tetragonal Sr2MgZnP2F2 (P-4m2) (SL with (m, n) = (1, 1)) was studied in DD-r²SCANH, where its median energy of optical excitations equals 5.841 eV.

Within TPSS, SiGe (P21) (2 + 2 superlattice) is found to have a median energy of optical excitations of 2.421 eV.

orthorhombic potassium peroxide (KO) (Cmce) was studied in HSE06, where its median energy of optical excitations equals 11.66 eV.

Within TASK, monoclinic AgAuO2 (P2/m) (SL with (m, n) = (1, 1)) is found to have a median energy of optical excitations of 1.986 eV.